Simulation summary

| Compound | Space group | Case | Functional | Remark | Total energy with respect to the Pm-ordered phase [meV/atom] |
|---|---|---|---|---|---|
| monoclinic Ta2NbCN2 | Cm, No. 8 | Cm atomic arrangement with 44% mixed pairs | optB88-vdW | doubtful: it includes the strain energy of another functional's geometry | -5.270 |
| monoclinic Ga4Sb3Bi | Cm, No. 8 | Cm atomic arrangement with 46% mixed pairs | vdW-DF2 | - | 0.020 |
| In3GaP3As | Imm2 | Imm2 order with 50% unlike pairs | DFT (PBE) | - | -6.164 |
| monoclinic Ga3AlAs4 | Cm, No. 8 | Cm atomic arrangement with 46% mixed pairs | AM05 | doubtful: it includes the strain energy of another functional's geometry | 0.226 |
| Bi3SbTe6 | R-3m | - | GFN1-xTB (tight binding) | - | -2.494 |
| GaAlN2 | R3m | R3m order with 25% unlike pairs | DFT (PBE) | - | 2.136 |
| Ge4SSe3 | P-1 | - | PET-MAD-S 1.6 (machine-learned potential) | doubtful: it includes the strain energy of another functional's geometry | -1.151 |
| monoclinic AlGaAs2 | Cm, No. 8 | - | HSE06 hybrid DFT | doubtful: it includes the strain energy of another functional's geometry | 0.103 |
| GaAl3N4 | Cc | - | SevenNet-0 (machine-learned potential) | - | -0.196 |
| CaPbZrTiO6 | Amm2 | - | LDA+U | doubtful: it includes the strain energy of another functional's geometry | -14.35 |
| orthorhombic InBPAs | Ima2, No. 46 | - | LAK | doubtful: it includes the strain energy of another functional's geometry | -0.675 |
| TaNbO5 | P1 | P1 order with 67% unlike pairs | optB88-vdW | doubtful: the cells may differ in a second way, such as a distortion that only some of them made, so their differences needn't come from the stated change | -5.392 |